At the DFT (r2SCAN) level, Au2CuZn [P4/mmm] shows a mean atomic volume of 15 Å³ per atom.

At the PET-OMat-S (machine-learned potential) level, Zn3SSe2 [P3m1] shows a mean atomic volume of 22 Å³ per atom.

At the r2SCAN+D3(BJ)-ATM level, Ti5WAu2 [P-4m2] shows a mean atomic volume of 16 Å³ per atom.

At the DFT (PBEsol) level, Sc3CoPd2 [P4/mmm] shows a mean atomic volume of 16 Å³ per atom.

At the SevenNet-l3i5 (machine-learned potential) level, FeCo2In2Ga2 [Fmmm] shows a mean atomic volume of 15 Å³ per atom.

According to PET-OMAD-S (machine-learned potential), Ca4In [I4/m] has a mean atomic volume of 36 Å³ per atom.

At the hybrid DFT (HSE06) level, Sc2Zn2Sn [Cmmm] shows a mean atomic volume of 19 Å³ per atom.

According to SevenNet-l3i5+D3(BJ) (machine-learned potential), AlS (aluminum monosulfide) [Fmm2] has a mean atomic volume of 21 Å³ per atom.